Simulation summary

hexagonal VB2, +1.6% uniaxial strain along [1-100], other dimensions held by DFT-PBE → mean distance to the nearest neighbour 1.927 Å, shortest distance from B to its first shell of neighbours 1.739 Å, longest distance from B to its first shell of neighbours 1.753 Å
hexagonal HfSiC2 (#186), at 2.5 GPa by HSE06@PBE → calculated band gap 1.78 eV
cubic BiHg3 (#225) by PET-OMat-S (machine-learned potential) → lowest optical phonon at the zone centre (negative if imaginary) 25.30 cm⁻¹
GeSi2N4 (Pm), +2% uniaxial strain along [010] by DFT (LDA) → calculated band gap 3.53 eV
GeSi2 (P3m1), -1% uniaxial strain along [0001] by PW91 → hole mass (harmonic mean over directions) 0.179 m_e, energy relative to the unstrained cell 1.127 meV/atom, uniaxial stress, positive in tension -1.643 GPa
CuGaO2 (I4mm), at 8 GPa by DFT (LDA) (remark: doubtful: the average over energy may be far from the value at the Fermi level itself, and can even change the other way) → density of states within about 0.2 eV of the Fermi level 0.308 states/eV per atom
trigonal GeSi3O8 (#143), -1.6% uniaxial strain along [0001] by rigid-ion Morse (force field) → energy relative to the unstrained cell 2.576 meV/atom, uniaxial stress, positive in tension -2.917 GPa
hexagonal ZrHfN2 (#187) by SCAN (remark: doubtful: it includes the strain energy of another functional's geometry) → formation energy -1.94 eV per atom
AlBN2 (P3m1), -1% uniaxial strain along [11-20] by PET-MAD-S 1.6 (machine-learned potential) → volume 8.2 Å³ per atom
Pd3Au3Sn2 (Pmm2) by DFT (r2SCAN) → calculated band gap 0.00 eV
monoclinic Cd4CaSrP4 (#12) by DFT (r2SCAN) → formation energy -0.73 eV per atom
rhombohedral Zn3CdTe4 (#160) by MACE-MPA-0 (machine-learned potential) → formation energy -0.48 eV per atom